First-principles data

- diamond cubic silicon, substitutional Mn, spin state with total moment 2 μB for defect charge +1 and 3 μB for defect charge 0: HISS (remark: may be a broken-symmetry spin state) mass-weighted displacement ΔQ between the charge states (+1/0) 1.39 amu^½ Å, largest displacement of an atom between the charge states (+1/0) 0.09 Å
- beta-silicon nitride, native N interstitial, total magnetization (μB): 1 for q = -2, 0 for q = -3, metastable minimum for q = -3: HSE06 (remark: one charge is never the lowest (negative U)) mass-weighted displacement ΔQ between the charge states (-2/-3) 1.58 amu^½ Å, largest displacement of an atom between the charge states (-2/-3) 0.23 Å
- IGZO (InGaZnO4) (No. 10), O-site Se, ordered-cation cell, O site, neighbours 1 Ga + 3 In, d_avg = 2.15 Å, M = 0 μB (q = +6), M = 1 μB (q = +5), metastable at q = +6: HISS (remark: it has rearranged away from the named sites; the same atoms are lower as another defect; one charge is never the lowest (negative U); an unsure charge correction) mass-weighted displacement ΔQ between the charge states (+6/+5) 8.74 amu^½ Å, largest displacement of an atom between the charge states (+6/+5) 0.90 Å
- O vacancy in the near-interface region of SiO2 on polar-face 4H-SiC, 5.0 Å into a-SiO2 from interface 1 (a-SiO2 on Si-face (0001) 4H-SiC), 2 Si neighbors: HSE06 (remark: one site in one model; one charge is only metastable; this method missed its lab check; includes rebonding) mass-weighted displacement ΔQ between the charge states (+2/0) 13.3 amu^½ Å
- wurtzite gallium nitride, Ga on the N site, spin state with total moment 3 μB for defect charge +1 and 2 μB for defect charge 0: DD-r2SCAN mass-weighted displacement ΔQ between the charge states (+1/0) 1.68 amu^½ Å, largest displacement of an atom between the charge states (+1/0) 0.10 Å
- alpha-quartz silica, H–C defect pair (H_i–C_O), spin state with total moment 0 μB for defect charge +1 and 1 μB for defect charge 0: HISS mass-weighted displacement ΔQ between the charge states (+1/0) 1.79 amu^½ Å, largest displacement of an atom between the charge states (+1/0) 0.15 Å
- O vacancy near the SiO2/polar-GaN interfaces, 3.6 Å deep in a-SiO2 on Ga-face GaN (0001), interface 1, 2 Si neighbours: HSE06 (remark: one site in one model; a nearby site is lower; a lower state of another sort isn't counted; not converged with the cell's size; this method missed its lab check; includes rebonding) mass-weighted displacement ΔQ between the charge states (+2/0) 20.4 amu^½ Å
- monoclinic zirconium dioxide (No. 14), O-site S, 3-fold Zr-coordinated O site, mean distance 2.09 Å, total magnetic moment 0 μB for q = +6 and 1 μB for q = +5, metastable configuration for q = +6: HISS (remark: it has rearranged away from the named sites; one charge is never the lowest (negative U); an unsure charge correction) mass-weighted displacement ΔQ between the charge states (+6/+5) 10.35 amu^½ Å, largest displacement of an atom between the charge states (+6/+5) 2.04 Å